First-principles data

Formula & Space group & Theory & Average volume per atom [Å³/atom] \\
\hline
MgHfIrAl & #216 & r²SCAN+D3(BJ)-ATM & 16.1 \\
Hf$_{2}$N$_{2}$S & #71 & PBEsol & 16.4 \\